DFT results

formula & symmetry & case & method & result \\
\hline
MnFePt2Ni4 & P-4m2 & 2 + 2 superlattice & r2SCAN & formation enthalpy -0.26 eV/atom \\
TiRu2 & Cmmm, orthorhombic & - & WC & calculated E_gap 0.00 eV \\